Calculated properties

crystal; system; theory; remark; result
fluorinated (111)-oriented bixbyite Y2O3 surface with 3.1 μ-F per nm²; "C atom (in C5HF6O2; bonded to H and 2 C) of reacted hexafluoroacetylacetone (enol) (split into C5HF6O2 (on Y) and H (on O)), coverage 0.52 × 10¹⁴ cm⁻²"; r2SCAN ΔSCF on r2SCAN+rVV10 geometries; "not checked against measurements; other products may be lower"; initial-state part of the C 1s shift (relative to C bonded to H and 2 C in gaseous Hhfac) -0.64 eV
AlN(0001) with 75% F coverage relative to the top-layer Al sites; C atom (bonded to 2 O and C) of intact adsorbed acetic acid, coverage 1.00 × 10¹⁴ cm⁻²; r2SCAN ΔSCF on r2SCAN+rVV10 geometries; "not checked against measurements; the slab has an unscreened polarization field; a bond of the surface opens"; C 1s BE shift due to initial-state effects (ref. C bound to 2 O and C in AcOH vapour) 3.49 eV
amorphous Si2N2O with 1.7 NH2, 3.4 OH and 3.4 NH per nm²; "C atom (in CO; bonded to O, and to N and Si of the surface) of reacted CO (turned into CH2NO (with NH2 from the slab, on Si)), coverage 0.85 per nm²"; r2SCAN ΔSCF on r2SCAN+rVV10 geometries; "not checked against measurements; one small patch, and a learned potential made the glass; the surface is metastable, as it has a lower form; other products may be lower"; initial-state term of ΔEB(C 1s) relative to C attached to O in CO gas -0.56 eV
clean W(110); "C atom (bonded to H, 2 C and Ru; one of 4 alike) of intact adsorbed Ru(EtCp)2, coverage 0.88 × 10¹⁴ cm⁻²"; r2SCAN ΔSCF on r2SCAN+rVV10 geometries; "not checked against measurements; partly dissociated, with a bond stretched by over 18%"; initial-state part of the C 1s shift (relative to C bonded to H, 2 C and Ru in gaseous Ru(EtCp)2, a mean over 4 such atoms, after adding the adsorbate-free surface's work function) 1.72 eV
hydroxyl-terminated α-Al2O3(0001) at a bridging OH coverage of 15.3 nm⁻²; "C atom (bonded to 3 H and C; one of 4 alike) of intact adsorbed Hf(OEt)4, coverage 0.73 × 10¹⁴ cm⁻²"; r2SCAN ΔSCF on r2SCAN+rVV10 geometries; not checked against measurements; initial-state part of the C 1s shift (relative to C bonded to 3 H and C in gaseous Hf(OEt)4) 0.00 eV
α-cristobalite SiO2(101) with 4.9 single silanols per nm²; "C atom (in C4H10AlO; bonded to 3 H and Al) of the adsorbed product of the step O-H* + AlMe2(OiPr) → O-AlMe(OiPr)* + CH4, coverage 0.61 per nm²"; r2SCAN ΔSCF on r2SCAN+rVV10 geometries; "not checked against measurements; the product may have lower forms"; initial-state part of the C 1s shift (relative to C bonded to 3 H and Al in gaseous AlMe2(OiPr)) -0.02 eV
distorted cubic TaN(100) without adsorbates; "C atom (bonded to 2 H, O and C; one of 4 alike) of intact adsorbed Si(OEt)4, coverage 0.65 × 10¹⁴ cm⁻²"; r2SCAN ΔSCF on r2SCAN+rVV10 geometries; "not checked against measurements; the thin slab distorts; the surface is metastable, as it has a lower form; the slab is probably too thin, so it may be 0.4 eV off"; initial-state part of the C 1s shift (relative to C bonded to 2 H, O and C in gaseous Si(OEt)4, after adding the adsorbate-free surface's work function) 0.85 eV